Calculated properties

formula  case  functional  remark  ΔE_seg for the most stable segregation site, bulk Mo substitutional reference (negative = attractive) [eV]
In at the Σ3 (112)[1-10] symmetric tilt grain boundary in bcc Mo  one solute atom per 0.73 nm²  RPBE  the same calculation in r2SCAN missed its lab check  -0.21